## surface-hydroxylated (0001) α-Al2O3 (areal density of bridging OH = 15.3 nm⁻²), N atom (bonded to 3 C and Al) of intact adsorbed AlH3(NEtMe2), coverage 0.73 per nm²
r2SCAN+rVV10 results
shortest N–C bond length: 1.47 angstrom
distance from N to its farthest bonded C neighbor: 1.48 angstrom
N–Al bond length: 2.23 angstrom
height z (z = 0 at the top heavy atom of the adsorbate-free surface): 4.3 angstrom

## TiN(111) with NH adsorbed at 100% of the lattice positions that the next N atoms would occupy, N atom (in C6H18N3Zr; bonded to 2 C and Zr; accepting an H bond from N; one of 3 alike) of the adsorbed product of the step N-H* + Zr(NMe2)4 → N-Zr(NMe2)3* + HNMe2, coverage 1.08 per nm²
r2SCAN+rVV10 results
remark: an idealized termination; the product may have lower forms
shortest N–C bond length: 1.44 angstrom
distance from N to its farthest bonded C neighbor: 1.45 angstrom
N–Zr bond length: 2.13 angstrom
length of the hydrogen bond accepted from nitrogen, measured between H and the acceptor: 2.04 angstrom
height z (z = 0 at the top heavy atom of the adsorbate-free surface): 2.7 angstrom